DFT results

With GGA-PBE, we obtain for the (001) surface plane of Ru (ruthenium) (Fm-3m) (16.9 Å film) (remark: doubtful: it includes the strain energy of another functional's geometry) an E_surf of 2.96 J m-2.
With LDA, we obtain for CoNiSi4 (Pmmn) a density of states N(E) averaged over approximately E_F ± 0.4 eV of 0.198 states/eV per atom.
With PET-OMat-S (machine-learned potential), we obtain for FeGeNi4O8 (F-43m) (remark: not the ground state) a V/N of 10.4 A^3/atom.
With GGA-PBE, we obtain for the point defect Tl_Cd in LiCdPO4 (C2) (under +1.6% of biaxial strain in the (110) plane, 1 in 5) a calculated widest gap in the density of states around E_F of 1.961 eV and a calculated occupied-unoccupied gap of 0.228 eV.